Computed values

Task: estimate the HSE06 result for Ga on Al's site next to O on N's site in wurtzite AlN (space group P63mc) (charge 0, spin 1/2, about Cs symmetry, nucleus: Al with 4 N at 1.89 to 1.90 Å, 5.34 Å from the atom with the most spin, mean of 2 alike) (remark: this charge is never the stable one; the isotropic part lacks core polarization).
Answer: smallest-magnitude principal value of the ²⁷Al hyperfine tensor 6.80 MHz, ²⁷Al principal hyperfine constant Aii (middle in magnitude) 7.01 MHz and principal ²⁷Al hyperfine coupling of largest magnitude 8.09 MHz

Task: estimate the r²SCAN result for an O atom (bonded to 1 In and 3 Zn; 3.84 Å from the defect) (the lower in coupling of 2 such) at an O vacancy (charge +2; the missing O was bonded to 4 Zn; nearest metals Zn at 2.2 Å, Zn at 2.4 Å, Zn at 2.5 Å, Zn at 2.8 Å and Zn at 3.5 Å) in amorphous InZnO_x (In/Zn = 1/3) (remark: such values missed their lab check; a learned potential made the glass).
Answer: ¹⁷O quadrupolar coupling constant C_Q -2.48 MHz and asymmetry parameter of the nuclear quadrupole interaction 0.65

Task: estimate the ωB97X-D3(BJ) result for gaseous Sc(NH2)(OEt)2 (name: amidodiethoxoscandium).
Answer: zero point energy (ZPE) 4.495 eV

Q: What does rev-vdW-DF2 give for HCOOH* → CHOH* + O* on Ru(0001) precovered with 2.0 CH2CHCHCH2/nm² (surface cell area 1.02 nm²) (remark: this method missed its lab check on clean surfaces' barriers; an adsorbed state may be short-lived)?
A: The Ea,rev (from separately adsorbed products) is 1.18 eV.